Calculated properties

compound, symmetry, system, functional, remark, result
CuI surface with (110) orientation, -, "reaction Cu(PMe3)2* + I* → Cu vacancy + CuI(PMe3)2(g) at a top Cu atom (originally bonded to 3 I), periodic surface cell, 1.52 nm² in area", ωB97M-V//r2SCAN+rVV10, not checked against measurements; includes a rearrangement of the surface; the vacancy's form may be peculiar to r2SCAN+rVV10, energy required for desorption of the etch product 3.08 eV
gas-phase ligand exchange Ni(EtCp)2 + Al(CH3)3 → Ni(EtCp)(CH3) + Al(EtCp)(CH3)2, -, -, r2SCAN-D4//ωB97X-D3(BJ), not checked against measurements, ΔH_rxn at 298 K 114.6 kJ/mol
a Ga vacancy near the interface of Al2O3 on As-terminated In0.5Ga0.5As(001), -, "8.3 Å into the In0.5Ga0.5As from interface 1, the upper As-terminated (001) face of In0.5Ga0.5As against Al2O3, at a site bonded to 4 As", DFT-r2SCAN, one site in one model; shallow levels aren't counted; the defect moves or rebonds away from this site, stable charge state for E_F from E_V to E_C in In0.5Ga0.5As 1 e
"monolayer MoS2, with one top S in 16 missing", -, "etch step SF4(g) → F (on 3 Mo) + SF3 (near the surface, with no covalent bond to it) (SF4 breaking its S-F bond), 1.40 nm² cell", r2SCAN+rVV10, charges from the smooth valence density, QTAIM charge of the reacting S atom in the transition state 2.50 e; QTAIM charge of the reacting F atom in the transition state -0.72 e
single nickel adatom on copper (111) subjected to 3% in-plane biaxial compression, -, -, r2SCAN+rVV10, not checked against measurements; functionals disagree on its spin, lowest-barrier direction's hop activation energy 0.037 eV
β-Ga2O3, C2/m, "Mo on Ga's site, on the Ga site with 6 O neighbours at a mean 2.00 Å, net spin 1 μB at charge +2 and 2 μB at charge +1", DD-r2SCAN, the host also self-traps holes; such values missed their lab check, PL band width W(0 K) for hole capture by the +1 state 0.55 eV
S/Rh(111) with 16.1 S atoms nm⁻² adsorbed on the originally clean surface, -, "reaction S(g) → S(surface), periodic surface cell, 0.75 nm² in area", r2SCAN+rVV10, "this method missed its lab check; a rebuilt layer, which a real surface needn't reach; r2SCAN+rVV10's magnetism here may be an artefact", "avg. reaction energy, zero to current coverage -4.53 eV"
N vacancy near the h-BN/monolayer MoS2 interface, -, 1.8 Å into the h-BN from interface 1, HISS, one site in one model; shallow levels aren't counted; includes a wider rearrangement of the stack, thermodynamically stable charge state over the entire 1L-MoS2 band gap 1 e
gaseous Cu(PMe3), -, name: (trimethylphosphine)copper, binary-encounter-Bethe (BEB) theory on G0W0 levels//ωB97X-D3(BJ), not checked against measurements, ⟨σ_ion v⟩ for Maxwellian electrons at kT_e = 2 eV 3.3e-15 m³/s; ⟨σ_ion v⟩ for Maxwellian electrons at kT_e = 3 eV 1.2e-14 m³/s; ⟨σ_ion v⟩ for Maxwellian electrons at kT_e = 5 eV 4.2e-14 m³/s; ⟨σ_ion v⟩ for Maxwellian electrons at kT_e = 10 eV 1.5e-13 m³/s
β-Si3N4(0001) with 6.0 NH2 and 6.0 NH per nm², -, "band of the antisymmetric N-H stretch of NH2 bonded to Hf (the higher in wavenumber of 2 such; one mode per cell) at the reacting site after the step N-H* + N-Hf(NH2)3* → (N)2Hf(NH2)2* + NH3 (earlier: HfCl4 binds at N-H and loses Cl as HCl, then NH3 replaces the grafted group's Cl with NH2, releasing HCl (three times)), 1.5 nm² cell", r2SCAN+rVV10, such values missed their lab check in r2SCAN+rVV10; the product may have lower forms, harmonic frequency 3594 cm-1; anharmonic vibrational frequency in the Morse approximation 3436 cm-1; harmonic wavenumber ν̃ of the deuterated analogue (D instead of H) 2646 cm-1
an O vacancy near the interface of orthorhombic Hf0.5Zr0.5O2(100) on amorphous Al2O3, -, "4.2 Å into the amorphous Al2O3 from interface 1, at a site bonded to 3 Al", HISS, one site in one model; not converged with the cell's size; a lower structure may be missing; the same calculation in HSE06 missed its lab check, CTL (+2/0) relative to the o-Hf0.5Zr0.5O2 VBM 4.37 eV
"AlN(10-10), with one NH2 on each top Al and one H on each top N", -, "Al atom (in CH6AlN2; bonded to N and C, and to 2 N of the surface) of the adsorbed product of the step N-AlMe2* + N2H4 → N-AlMe(NHNH2)* + CH4 (earlier: AlMe3 monomer binds at N-H and loses Me as CH4), coverage 1.08 per nm²", r2SCAN on r2SCAN+rVV10 geometries, the product may have lower forms, "Bader atomic charge q(Al) in the electronic ground state 2.38 e; Al Bader charge (core-hole state, incl. hole charge) 2.60 e; number of electrons gained by the adsorbate on core-hole formation from Bader analysis, which overestimates the charge transfer 0.38"
ScF3(100) surface at a six-coordinate site, -, "ligand transfer F* + HCl → Cl* + HF, which hands Cl to a top Sc atom (originally bonded to 6 F), periodic surface cell, 1.62 nm² in area", r2SCAN+rVV10, -, change in zero-point energy from the adsorbed state to the transition state -0.01 eV; ZPE(TS) − ZPE(separated reactants) 0.04 eV; ZPE correction to E_ads before reaction 0.06 eV; ΔZPE of reaction (separated reactants → separated products) 0.05 eV
gas-phase ligand-exchange reaction SiBr4 + Ga(CH3)3 → SiBr3CH3 + Ga(CH3)2Br, -, -, transition-state theory with Eckart tunneling on ωB97M-V//ωB97X-D3(BJ), not checked against measurements, high-pressure-limit log₁₀(reaction efficiency per collision) at 100 °C -20.7; high-pressure-limit log₁₀(reaction efficiency per collision) at 200 °C -17.6; high-pressure-limit log₁₀(reaction efficiency per collision) at 300 °C -15.5; high-pressure-limit log₁₀(reaction efficiency per collision) at 400 °C -13.9
gas-phase reaction Ta(NH2)3Cl2 + NH3 → Ta(NH2)4Cl + HCl, -, -, transition-state theory with Eckart tunneling on r2SCAN-D4//ωB97X-D3(BJ), the same calculation in ωB97M-V missed its lab check on rates, log₁₀ of the second-order rate constant (cm³ molecule⁻¹ s⁻¹) in the infinite-pressure limit at 100 °C -19.6; log₁₀ of the second-order rate constant (cm³ molecule⁻¹ s⁻¹) in the infinite-pressure limit at 200 °C -17.7; log₁₀ of the second-order rate constant (cm³ molecule⁻¹ s⁻¹) in the infinite-pressure limit at 300 °C -16.7; log₁₀ of the second-order rate constant (cm³ molecule⁻¹ s⁻¹) in the infinite-pressure limit at 400 °C -16.2
gaseous Si(NMe2), -, name: (dimethylamido)silicon, binary-encounter-Bethe (BEB) theory on G0W0 levels//ωB97X-D3(BJ), not checked against measurements, electron-impact total ionization cross section (TICS) at 50 eV 12.2 Å²; electron-impact total ionization cross section (TICS) at 70 eV 12.4 Å²; electron-impact total ionization cross section (TICS) at 100 eV 11.8 Å²; electron-impact total ionization cross section (TICS) at 200 eV 9.00 Å²; electron-impact total ionization cross section (TICS) at 500 eV 5.14 Å²; electron-impact total ionization cross section (TICS) at 1000 eV 3.08 Å²
Al_4 cluster supported on bare rutile TiO2(110), -, "putative global minimum, unreacted with the surface", r2SCAN+rVV10, this method missed its lab check; an atom lies within the surface; the lowest form lies wholly beneath the top layer; depends on the slab's thickness, excess energy per atom relative to the bulk metal -0.94 eV; E_b = (E_slab + n E_atom − E_cluster/slab)/n 4.68 eV; energy cost of dividing into two surface-bound clusters with 2 and 2 atoms -1.27 eV
"N atom on hexafluoroacetylacetonate-precovered Ru(0001), 1.3 hfac per nm²", -, "1.59 nm² cell, hfac: hexafluoroacetylacetonate", rev-vdW-DF2, -, "shortest N-Ru distance (adsorbate N, surface Ru) 1.91 Å"
amorphous InGaZnO_x (In/Ga/Zn molar ratio 1/3/2), -, "O atom (bonded to 1 In, 1 Ga and 2 Zn; 3.04 Å from the defect) at an O vacancy (charge 0; the missing O was bonded to 2 Ga and 1 Zn; nearest metals Ga at 1.5 Å, Ga at 1.5 Å, Zn at 2.0 Å, Ga at 2.9 Å and Zn at 3.5 Å)", LAK on r2SCAN geometries, such values missed their lab check; a learned potential made the glass, ¹⁷O quadrupole coupling constant (C_Q) -2.49 MHz
(01-12) surface of α-AlF3 at its hexacoordinate site, -, "reaction AlBr2* + F* + HBr(g) → AlBr3* + HF(g) at a top Al atom (originally bonded to 6 F), periodic surface cell, 1.92 nm² in area", rev-vdW-DF2//r2SCAN+rVV10, not checked against measurements; a state may be metastable, energy of reaction for ligand uptake 1.68 eV
Ge (germanium), Fd-3m, "ordered alloy formed by replacing 1 out of every 16 Ge atoms with In, electrically neutral F-43m cell of Ge15In, tensile test along [111], fully relaxed apart from the imposed strain", DFT-r2SCAN, -, transverse strain along [1-10] at 1% tensile strain -0.2 %; transverse strain along [1-10] at 2.5% tensile strain -0.5 %; transverse strain along [1-10] at 5% tensile strain -0.9 %; transverse strain along [1-10] at 7.5% tensile strain -1.3 %; transverse strain along [1-10] at 10% tensile strain -1.5 %; transverse strain along [1-10] at 12.5% tensile strain -1.8 %
Al, Fm-3m, "He migration by the interstitial mechanism, under 1 bar of He, as if the solution stayed dilute and no compound formed", r2SCAN+rVV10 + harmonic transition-state theory on rescaled r2SCAN geometries and vibrations, "not checked against measurements; rough, as the barrier is comparable to kT", common logarithm of the permeability coefficient in atoms per metre per second at 100 °C -37.0; common logarithm of the permeability coefficient in atoms per metre per second at 400 °C -13.0; common logarithm of the permeability coefficient in atoms per metre per second at 800 °C -1.9
ordered Hf0.5Zr0.5O2, Pc, "Mg–Y complex (MgHf–YHf), polar orthorhombic phase, Hf and Zr in alternate (001) planes, charge 0, spin 1/2, about C1 symmetry, nucleus: Zr with 7 O at 2.05 to 2.27 Å, 2.09 Å from the atom with the most spin", r2SCAN on HSE06 geometries, "a lower, rearranged state exists; the isotropic part lacks core polarization; in a test radical the isotropic part was over 25% off the all-electron value", ⁹¹Zr anisotropic hyperfine coupling constant b (A∥ = a + 2b) 0.46 MHz
"unsupported MgO(100) film (NaCl structure, Fm-3m, 7 cation layers)", -, "unpassivated slab, 3×3 in-plane supercell, 1 Zn in place of Mg per 79 Å², dopants mid-slab", r2SCAN on r2SCAN+rVV10 geometries, not checked against measurements, solution energy (taking up wurtzite ZnO and giving off rock-salt MgO) 0.183 eV per Zn; absolute change in vacuum-level offset upon doping 0.00 eV